Crystal & Symmetry & System & Method & Remark & Result \\
\hline
gaseous PMe2(OtBu) & - & name: (tert-butoxy)dimethylphosphine & ωB97X-D3(BJ) & - & zero-point energy EZP 5.524 eV \\
F on O's site in amorphous In-Ga oxide (In:Ga = 1:1) & - & at an O site originally bonded to Ga at 2.02 Å, In at 2.09 Å, In at 2.17 Å, In at 2.33 Å, Fermi level at the conduction band minimum, against ½F2 and ½O2 & DD-PBE0 & a learned potential made the glass; not checked against measurements; one site in one model & formation energy of the defect in the +1 charge state 0.01 eV \\
gas-phase dissociative electron attachment e⁻ + nPrNH2 → CH3CH2CHNH2 + H⁻ & - & parent molecule: propylamine & B2GP-PLYP-D3(BJ)//ωB97X-D3(BJ) & not checked against measurements & thermochemical onset at 0 K 3.27 eV \\
reaction Cu(dmap)2* → Cu(CH3N(CH3)CH2C(CH3)O)(dmap)* + H* on Al-terminated θ-CuAl2(001) precovered with 1.6 dmap per nm² & - & 1.83 nm² cell, dmap: 1-dimethylamino-2-propoxide & rev-vdW-DF2 & the layer rearranges into a higher form than its reference, and a lower one may exist & r(C···H) of the scissile bond in the transition structure 1.98 Å; absolute value of the transition-state imaginary frequency, frozen slab 578 1/cm; total net Bader charge of the adsorbed species in the TS geometry -2.79 e; zero-point energy contribution to the forward activation barrier -0.23 eV \\
amorphous In-Zn-O with In:Zn = 1:1 & - & 13 O atoms (those within 4 Å of the defect) at interstitial H (charge -1; as H on metal; nearest metals Zn at 1.7 Å, Zn at 1.8 Å, In at 2.8 Å, Zn at 2.9 Å and Zn at 3.1 Å) & DFT (r2SCAN) & not checked against measurements; a learned potential made the glass; usually not the lowest form at this charge; without the cell's charged background, about 0.2 eV higher per unit of positive charge & average initial-state O 1s BE shift vs. the same atoms in the defect-free cell -0.14 eV \\
(100)-oriented MgO with a clean surface & - & reaction Mg* + 2 HCl(g) + 2 NH3(g) → Mg vacancy holding 2 H + MgCl2(NH3)2(g) at a top Mg atom (originally bonded to 5 O), lateral cell area of 1.41 nm² & r2SCAN+rVV10 & not checked against measurements & overall reaction energy per removed atom -1.39 eV \\
amorphous In-Ga-Zn-O (In:Ga:Zn = 4:2:3) & - & O atom (bonded to 2 In and 1 Ga; 3.42 Å from the defect) at interstitial H (charge -1; as a hydroxyl; nearest metals Ga at 2.4 Å, Zn at 2.5 Å, Ga at 2.8 Å, Ga at 2.9 Å and In at 3.0 Å) & DFT (r2SCAN) & such values missed their lab check; a learned potential made the glass; it may ionize in a larger cell; metals trap two of the electrons, and in HSE06 such forms are almost never as stable as charge +1; includes a lasting rearrangement of the glass & ¹⁷O C_Q 4.23 MHz; quadrupolar asymmetry parameter ηQ 0.37 \\
InAs (indium arsenide) & - & Sn-on-In substitution (Sn_In), charge +1, defect conc. 1E20 cm-3, w/o free-carrier scattering & HSE06 (partly with r2SCAN force constants) + T-matrix and Boltzmann transport & the same calculation in r2SCAN missed its lab check on dopants that give free carriers; the defect's scattering is probably a little low & thermal conductivity (lattice part, 200 K) 40.5 W/(m K); thermal conductivity (lattice part, 400 K) 18.0 W/(m K); thermal conductivity (lattice part, 600 K) 11.0 W/(m K) \\
OH-terminated amorphous Al2O3 (7.2 OH nm⁻²) & - & tricarbonyl(cycloheptatriene)molybdenum adsorbed on a full inhibitor layer of (dimethylamino)trimethylsilane (bound by SiMe3(NMe2) + H* → SiC3H9* + C2H7N; 2.7 per nm²), less one molecule per cell,, 10 Pa gas pressure, 1.11 nm² cell & transition-state theory on HSE06-D3(BJ)//r2SCAN+rVV10 & not checked against measurements; one patch of a glass that a learned potential made; the slab has a lower form; with estimated vibrations & log10 θ_mol,eq (fractional, non-reactive) at 250 °C -6.2 \\
gaseous Al(NHSiH2NHSiH2CH3)(CH3CH(CH3)O)(CH3) & - & - & ωB97X-D3(BJ) & - & dipole moment 2.32 D \\
tetragonal Al-Ca compound Al4Ca & I4/mmm, #139 & (100) single crystal, in-plane transport perpendicular to [010], fully diffuse surface scattering (p = 0) & r2SCAN + a Boltzmann size-effect model & not checked against measurements; its bulk resistivity comes from a calculation that missed its lab check & electrical resistivity as a 5 nm thin film at 295 K 96.1 μΩ-cm; electrical resistivity as a 10 nm thin film at 295 K 72.5 μΩ-cm; electrical resistivity as a 20 nm thin film at 295 K 60.0 μΩ-cm \\
alpha-quartz SiO2 & P3221, #154 & defect pair of the H interstitial and a Hf-on-Si substitution (H_i–Hf_Si), charge 0, spin 1/2, about C1 symmetry, nucleus: Hf with 4 O at 1.91 to 1.93 Å and 1 H at 2.34 Å, part of the defect, 2.34 Å from the atom with the most spin & r2SCAN on HSE06 geometries & this charge is never the stable one & spin density integrated over the atom's Voronoi cell 0.007 electrons \\